Simulation summary

Sm2CrMoO8 (I-4m2), uniaxial [001] strain of +3%; DFT-PBEsol; net magnetization 1.0 μB/atom
Cd2FeHgTe4 (Pmm2), uniaxial [010] strain of +1.5%; HISS; net magnetization 0.0 μB/atom
V2SSe3 (Pmm2), on the lattice of Mo2SSe3; rev-vdW-DF2; net magnetization 0.3 μB/atom
Mn2Co2Ni3 (Cmmm); DFT-r2SCAN (remark: not the ground state); net magnetization 1.8 μB/atom
Au2FeGeSe4 (Pmn21); DFT-HSE06 (remark: not the ground state); net magnetization 0.5 μB/atom
HfReSe3Te (P3m1); r2SCAN+rVV10; net magnetization 0.3 μB/atom
MoBO4 (I-4); DFT-PBEsol; net magnetization 0.2 μB/atom
AcRuCoO6 (P-31m); optPBE-vdW; net magnetization 0.1 μB/atom
Ca2CoPdZn (Imm2), keeping the Ca2IrPdZn lattice; vdW-DF2; net magnetization 0.0 μB/atom
Zr4Fe7Ge6 (Im-3m); TM (remark: doubtful); net magnetization 0.3 μB/atom
FeCoPt4Ni4 (P4mm); DFT-r2SCAN; net magnetization 1.0 μB/atom
W2TiS2Se2Te2 (P3m1); PBEsol+SOC; net magnetization 0.0 μB/atom
Li2InNiF8 (Cmmm), at 9 GPa; DFT-r2SCAN; net magnetization 0.1 μB/atom
AgFeO2 (P63/mmc), spins parallel; DFT-r2SCAN; net magnetization 1.2 μB/atom
CrAsSe4 (C2/m), spins parallel; DFT-HSE06; net magnetization 0.4 μB/atom
fcc Co; DFT-PBEsol; net magnetization 1.6 μB/atom; vs lab value: saturation moment per atom = 1.8 μB (fcc)
FeAs (I41md); N12-SX; net magnetization 1.0 μB/atom
NiO (I4/mmm), uud state; HSEsol; net magnetization 0.3 μB/atom
FeCo5Ga4 (P4/mmm), biaxially strained by +1.6% in the (100) plane; DFT-PBEsol; net magnetization 0.5 μB/atom
MnCo7 (Fm-3m), +1% biaxial strain in the (001) plane; LAK; net magnetization 2.0 μB/atom
Mn3Au11 (C2/m); DFT-PBEsol; net magnetization 0.9 μB/atom
Mn5Ga2Sn (I-4m2); DFT-HSE06 (remark: not the ground state); net magnetization 0.0 μB/atom
Ni5Cu (P-6m2), biaxially strained by +0.75% in the (0001) plane; DFT (LDA); net magnetization 0.4 μB/atom
CaCrO2 (P4/mmm); SCAN (remark: not the ground state); net magnetization 0.9 μB/atom